| crystal | symmetry | case | functional | average DOS within approximately ±0.2 eV of the Fermi level [states/eV per atom] |
|---|---|---|---|---|
| PtNi3Al4 | I4/mmm | (100) surface, 10.3 Å film | BEEF-vdW | 0.496 |
| (10-10) Ga1 Rh3 Sc2 surface | P-3m1 | 7.6 Å thick | vdW-DF2 | 0.576 |